Computed values

formula; symmetry; theory; result
Mg2TeO4F2; C2/m; r2SCAN meta-GGA; magnetization M 0.0 Bohr magnetons per atom
Cd3LiKO4; No. 8; HSE06 hybrid DFT; "calculated direct band gap 2.05 eV; ρ_calc 5.44 g/cm3; energy above the lowest-energy combination of other phases -15 meV/atom"
In7Sr; No. 123; r2SCAN, from the optical spectrum; plasma frequency ωp of the free electrons 6.37 eV
Hg4SbF5; C2; r2SCAN+rVV10; cell volume per atom 19 Å3/atom
BaSi6; No. 63; r2SCAN meta-GGA; magnetization M 0.0 Bohr magnetons per atom
AlRe2; No. 139; r2SCAN+rVV10; "ρ_calc 15.68 g/cm3; energy above the lowest-energy combination of other phases -62 meV/atom; cohesive energy (E_coh) 6.87 eV per atom; DOS at EF 0.45 per eV per atom"
SnSrBaO4; No. 36; r2SCAN meta-GGA; magnetization M 0.0 Bohr magnetons per atom
Pt2BiSb; P-6m2; r2SCAN meta-GGA; enthalpy of formation -0.3 eV per atom